DFT results

## NbTaO₃Se (No. 157)
MACE-MPA-0 (machine-learned potential) results
remark: doubtful: it includes the strain energy of another functional's geometry
excess enthalpy over a mechanical mixture of P3m1 Ta₂O₃Se and P3m1 Nb₂O₃Se: 3.887 meV/atom

## Nb₅TaO₉Se₃ (No. 157)
MACE-MPA-0 (machine-learned potential) results
remark: doubtful: it includes the strain energy of another functional's geometry
excess enthalpy over a mechanical mixture of P3m1 Ta₂O₃Se and P3m1 Nb₂O₃Se: 16.18 meV/atom